We ran r²SCAN on NiP4 (space group C2/m) and found that its elastic constant (C44) is 31.5 GPa, its elastic constant (C55) is 47.7 GPa, its elastic constant (C66) is 32.3 GPa, its elastic constant (C15) is 1.1 GPa, its elastic constant (C25) is -4.0 GPa and its elastic constant (C35) is 4.4 GPa.